{"compound": "AgIn2Sn2", "space_group": "I4/mmm", "method": "optB88-vdW", "softest optical mode frequency at q = 0 (negative if unstable) [cm^-1]": 26.81}
{"compound": "Ga2AlAs3", "space_group": "Imm2", "method": "DFT (LDA)", "softest optical mode frequency at q = 0 (negative if unstable) [cm^-1]": 75.91}